First-principles data

RPBE//r²SCAN+rVV10 run on TiN(111) with NH adsorbed at full coverage in the would-be N positions of the next layer, reaction N-H* + HfCp(NMe2)3 → N-Hf(NMe2)3* + CpH (HfCp(NMe2)3 = (cyclopentadienyl)tris(dimethylamido)hafnium), 0.93 nm² supercell (remark: r2SCAN+rVV10 missed its lab check on barriers; crowded by its periodic images) finished: activation barrier relative to the adsorbed state = 2.81 eV, transition-state energy relative to the separated reactants = 3.50 eV